When V_Te^{0} in PtTe (R-3m) (28-atom cell) is calculated with DFT (PBEsol), the average displacement of first-nearest-neighbor atoms away from the defect site is -0.005 Å and the largest displacement magnitude among host-lattice atoms is 0.233 Å. We ran DFT (r2SCAN) on V_Cd^{0} in spinel CdIn2O4 (Fd-3m) (28-atom cell) and found that its average displacement of first-nearest-neighbor atoms away from the defect site is 0.114 Å and its largest displacement magnitude among host-lattice atoms is 0.127 Å.